First-principles data

r2SCAN meta-GGA run on monoclinic MgAl2Si6 (Pm) finished: density = 2.23 g/cc, cohesive energy (E_coh) = 4.00 eV per atom, density of states at the Fermi level = 0.067 per eV per atom
r2SCAN meta-GGA run on ferberite (FeWO4) (P2/c) finished: lowest energy among non-FM spin configurations, referenced to FM = -18 meV per magnetic atom
phonons alone in r2SCAN, at 300 K run on Sc2B2O (R-3m), spin-orbit: if heavy finished: intrinsic (phonon-limited) resistivity ρ at 300 K = 16.64 μΩ-cm, electronic mean free path ℓ at T = 300 K from r²SCAN, with any spin–orbit coupling correction included = 10.3 nm
r2SCAN meta-GGA run on monoclinic NaSi2As3 (Cc) finished: high-frequency dielectric constant ε_∞ (r2SCAN) = 11.62
DFT (PBEsol) run on hexagonal Cr3N(10-11) slab (P6_322), spin-unpolarized finished: surface energy per unit area = 2.8 J m⁻²
r2SCAN+rVV10 run on Li15Mg9Pd11AgSn12 (P3m1) finished: volume per atom = 17 Å^3/atom
r2SCAN meta-GGA run on FeB-type MnB (Pnma), (211) surface finished: WF = 4.5 eV
r2SCAN meta-GGA run on Hf2AlC MAX phase finished: calculated band gap E_g = 0.0 eV
PBE0 run on hexagonal LuBO3 (P6_3/m) (remark: without LO-TO splitting) finished: maximum zone-center phonon frequency (no LO-TO splitting) = 1399 cm^-1
HSE06 hybrid DFT run on Sr2RhVO6 (I4/m) finished: calculated direct gap E_g^dir = 1.67 eV
HSE06 hybrid DFT run on RuOs3Al12 (Pmm2) finished: formation energy per atom = -0.6 eV per atom
HSE06 hybrid DFT run on triclinic Rb2I4O11 (P1) finished: formation energy per atom = -0.5 eV per atom
r2SCAN meta-GGA run on orthorhombic La2SnO5(2 1 0) slab (Pnma) finished: ionisation energy = 6.0 eV
r2SCAN+rVV10 run on Li2CeP2 (P-3m1), (0001) surface finished: surface energy per unit area = 0.5 J m⁻²
DD-r2SCANH run on tetragonal MnAlSi (P4/mmm) finished: difference between the lowest direct and fundamental band gaps (E_dir − E_g) in DD-r2SCANH = 0.44 eV
r2SCAN meta-GGA run on trigonal Ca2Al2O5 (P-3m1) finished: formation energy per atom = -3.1 eV per atom [measured: Ca2Al2O5 (phase not stated): formation enthalpy = -707 kcal/mol (298 K)]